Calculated properties

Y3CoO6 in Cmc21 by r2SCAN+rVV10 → electron density-of-states effective mass 19.10 m₀, m*_DOS,h 16.97 m₀, minimum CB to CB+1 separation ΔE_min around the CBM 0.00 eV, smallest principal value of the conduction-band effective mass tensor 46.22 m₀, magnitude of the exchange splitting of the conduction band edge 3.09 eV, splitting between the lowest and next conduction bands at the conduction band minimum 0.15 eV
potassium metaantimonate (KSbO3) in R-3 by DFT-r2SCAN → electron density-of-states effective mass 0.48 m₀, m*_DOS,h 22.64 m₀, minimum CB to CB+1 separation ΔE_min around the CBM 2.77 eV, smallest principal value of the conduction-band effective mass tensor 0.40 m₀, heaviest principal electron mass 0.76 m₀, magnitude of the exchange splitting of the conduction band edge 0.00 eV
CuIn2PS2 in Cm by a calculation of effective masses (r2SCAN on HSE06's structure, without spin-orbit coupling) → electron density-of-states effective mass 0.09 m₀, m*_DOS,h 1.40 m₀, mean hole effective mass m_h* 0.64 m₀, minimum CB to CB+1 separation ΔE_min around the CBM 2.11 eV, smallest principal value of the conduction-band effective mass tensor 0.09 m₀, heaviest principal electron mass 0.12 m₀
beryllia (BeO) in P42/mnm by r2SCAN+rVV10 → electron density-of-states effective mass 0.58 m₀, m*_DOS,h 3.55 m₀, minimum CB to CB+1 separation ΔE_min around the CBM 3.45 eV, smallest principal value of the conduction-band effective mass tensor 0.55 m₀, heaviest principal electron mass 0.61 m₀, magnitude of the exchange splitting of the conduction band edge 0.00 eV